[r²SCAN] rhombohedral Rb₂SrBe₂H₈ (#166): net moment = 0.0 μB/atom